compound  symmetry  system  theory  remark  result
monoclinic Ca2HgI2O2  C2/m  -  r²SCAN  doubtful  hole mass (harmonic mean over directions) 0.637 m_e
CaMgC2N4  R-3m  -  WC  -  hole mass (harmonic mean over directions) 1.100 m_e
cubic AgBN4Si4  P-43m  -  BLYP  -  hole mass (harmonic mean over directions) 1.283 m_e
GeH4  I-43m  at 1 GPa  r2SCAN+D3(BJ)  doubtful  hole mass (harmonic mean over directions) 0.936 m_e
MgSb2O6  P-421m  -  GGA-PBEsol  doubtful: the gap is so narrow that the bands may be inverted  hole mass (harmonic mean over directions) 4.544 m_e
rhombohedral O3RuTi  R3c  -  r²SCAN  -  hole mass (harmonic mean over directions) 1.104 m_e
orthorhombic AsCI  Pmmn  -  DFT-LDA  doubtful  hole mass (harmonic mean over directions) 1.710 m_e
monoclinic C3Si2  C2/m  -  MS0  -  hole mass (harmonic mean over directions) 0.454 m_e; median energy of the optical transitions 6.714 eV